| Formula | Symmetry | Theory | Remark | Mixing enthalpy with respect to Fmm2 ZnGa2Po4 and Fmm2 ZnGa2Te4 [meV per atom] |
|---|---|---|---|---|
| monoclinic Ga2ZnPo2Te2 | C2 | DFT-LDA | doubtful: it includes the strain energy of another functional's geometry | 1.573 |